| compound | symmetry | system | functional | remark | result |
|---|---|---|---|---|---|
| TiN(001)/m-HfO₂(010)/TiN(001) stack with 7.5 extra O atoms per nm² | - | Ti atom (bonded to 1 O at 1.81 Å and 5 N at 2.04 to 2.21 Å; 2.7 Å from the defect's centre; in the electrode's outer plane) at H on O's site (2.0 Å into the monoclinic HfO2(010) from the electrode's outer plane) in a stack | r²SCAN ΔSCF | atoms' shifts narrowly missed their lab check; one small model of the interface; includes a wider rearrangement of the stack; atoms move off their sites | Ti 2p BE shift vs. the same atom without the defect 0.01 eV |
| HfSiO4 | I41/amd | Ti on Hf's site next to a vacancy of O, charge +2, atom: Ti with 7 O at 1.86 to 2.33 Å, part of the defect | HSE06 ΔSCF on r²SCAN geometries | such values missed their lab check, which had only other elements | Ti 2p core-level binding energy shift relative to substitutional Ti on the Hf site in charge state 0 0.59 eV |